Q: What does r2SCAN ΔSCF on r2SCAN+rVV10 geometries give for a surface Ru atom (bonded to 2 H and 9 Ru; level with the adsorbate-free surface's top heavy atom; one of 3 alike) beside reacted SiMe2(NMe2)2 (turned into C6H19N2Si (with H from the slab, with no bond to the surface)) on Ru(0001) surface with a monolayer of hydrogen adsorbed at fcc hollow sites (adsorption density 0.99 nm⁻²) (remark: its lab check passed, but had no case like this; other products may be lower)?
A: The Ru 3d5/2 binding energy (referenced to the Fermi level, calibrated to one measured line) is 279.72 eV, the Ru 3d5/2 BE shift from the substrate signal is -0.28 eV, the initial-state contribution to the substrate-referenced ruthenium 3d5/2 binding-energy shift is -0.22 eV and the final-state term of ΔEB(Ru 3d5/2) relative to the substrate peak is -0.06 eV.